First-principles data

GdHIF in R-3m was studied in r²SCAN, where its shear modulus μ equals 16 GPa and its Young's modulus equals 39 GPa. HfZrN in P3m1 was studied in r²SCAN, where its shear modulus μ equals 83 GPa and its Young's modulus equals 213 GPa. Within r2SCAN+rVV10, ZnInAsSe in R3m is found to have a shear modulus μ of 28 GPa and a Young's modulus of 72 GPa. Within r²SCAN, G-phase Ti6Ni7Al16 is found to have a shear modulus μ of 104 GPa and a Young's modulus of 251 GPa. Ba2Zn7F18 in P-1 was studied in r²SCAN, where its shear modulus μ equals 31 GPa and its Young's modulus equals 83 GPa. Ba3SiBr2 in Immm was studied in r2SCAN+rVV10, where its shear modulus μ equals 13 GPa and its Young's modulus equals 33 GPa. chalcopyrite zinc germanium phosphide was studied in r²SCAN, where its shear modulus μ equals 55 GPa and its Young's modulus equals 136 GPa. Within r²SCAN, MgPt3O6 in Cmmm is found to have a shear modulus μ of 78.3 GPa and a Young's modulus of 209 GPa.